{"compound": "Pd5S2", "space_group": "P-1", "system": "neutral vacancy on the palladium sublattice (V_Pd) (3-fold site), 28-atom simulation cell", "method": "HISS", "density of states within about 0.4 eV of the Fermi level [states/eV per atom]": 0.343}
{"compound": "CoSn", "system": "(10-10) slab, ≈10-Å-thick layer", "method": "GGA-PBEsol", "lattice constant a [Å]": 3.840, "lattice constant b [Å]": 5.153, "mean distance to the nearest neighbour [Å]": 2.494, "height between the outermost atoms [Å]": 8.273}
{"compound": "MgHfN2", "space_group": "R-3m", "system": "Si substituting for N, 1 in 14", "method": "r²SCAN", "net spin moment of the cell [μB]": 0.999, "largest spin moment on one atom [μB]": 0.213}
{"compound": "Ta14AuS2", "space_group": "R-3", "system": "nitrogen on the sulfur site (N_S), sublattice concentration 1/4", "method": "PET-MAD-S 1.6 (machine-learned potential)", "substitution energy [eV]": 0.37}
{"compound": "W3ReSe4Te4", "space_group": "Imm2", "method": "HISS", "density of states within about 0.4 eV of the Fermi level [states/eV per atom]": 0.168}
{"compound": "IrCo4Al5(110)", "space_group": "P4/mmm", "system": "6.1 Å slab", "method": "MACE-MPA-0 (machine-learned potential)", "surface energy [J/m²]": 2.05}
{"compound": "Ta2MoSe4Te2", "space_group": "P3m1", "system": "antimony on the tellurium site (Sb_Te) (site 2 of 2), sublattice concentration 1/8", "method": "optB88-vdW", "remark": "doubtful: it includes the strain energy of another functional's geometry", "substitution energy [eV]": 1.05}
{"compound": "YMo2Si2C", "space_group": "P4/mmm", "system": "neutral vacancy on the yttrium sublattice (V_Y), 48-atom simulation cell", "method": "SOGGA", "density of states within about 0.4 eV of the Fermi level [states/eV per atom]": 0.526}
{"compound": "PdAu2Sn4", "space_group": "P-1", "method": "r²SCAN", "computed band gap [eV]": 0.00}
{"compound": "KPbIrH6", "space_group": "P3m1", "method": "r²SCAN", "lattice constant a [Å]": 5.105, "lattice constant c [Å]": 5.273}
{"compound": "Si2Se", "system": "S substituting for Se in a sheet, 1 in 16", "method": "GGA-PBEsol", "substitution energy [eV]": -0.28}
{"compound": "Zr3Si3N8", "space_group": "R3", "system": "C substituting for N (next to 3 Zr), 1 in 16", "method": "GGA-PBEsol", "substitution energy [eV]": 4.38}
{"compound": "LaYSi2", "space_group": "Amm2", "method": "GGA-PBEsol", "volume [Å³ per atom]": 23.0}
{"compound": "Pt2Ni2CuRu3", "space_group": "I4mm", "method": "MACE-MPA-0 (machine-learned potential)", "bulk modulus [GPa]": 225}
{"compound": "GaAl3As2Sb2", "space_group": "P-4m2", "system": "zinc on the gallium site (Zn_Ga), sublattice concentration 1/4", "method": "PBEsol+D3", "computed widest gap near the Fermi level [eV]": 0.714, "computed gap between filled and empty levels [eV]": 0.000}
{"compound": "VMo4Si3", "system": "(101) slab, thickness t ≈ 11 Å (ordered-cell indices)", "method": "vdW-DF-cx", "density of states within about 0.2 eV of the Fermi level [states/eV per atom]": 0.842}